Calculated properties

* AlN, Zn_Al–Mg_Al complex, charge 0, spin 1, about Cs symmetry, nucleus: N with 3 Al at 1.86 to 1.89 Å and 1 Zn at 1.93 Å, 3.18 Å from the atom with the most spin, mean of 2 alike: DD-PBE0 on HSE06 geometries ¹⁴N isotropic hyperfine coupling constant 2.21 MHz, ¹⁴N anisotropic hyperfine constant b (A∥ = a + 2b) 2.58 MHz, quadrupolar coupling constant C_Q for nitrogen-14 1.36 MHz, integrated spin magnetization in the atom's Voronoi volume 0.135 electrons
* h-BN, point defect Mg_B, at the measured lattice, charge +1, spin 1, about C3v symmetry, nucleus: N with 3 B at 1.44 to 1.45 Å, 2.42 Å from the atom with the most spin, mean of 6 alike: HSE06 ¹⁴N isotropic hyperfine coupling constant 3.44 MHz, ¹⁴N anisotropic hyperfine constant b (A∥ = a + 2b) 1.14 MHz, quadrupolar coupling constant C_Q for nitrogen-14 0.20 MHz, EFG asymmetry parameter η 0.78, integrated spin magnetization in the atom's Voronoi volume 0.037 electrons, spin-up minus spin-down s occupation in the atom's PAW sphere 0.003 electrons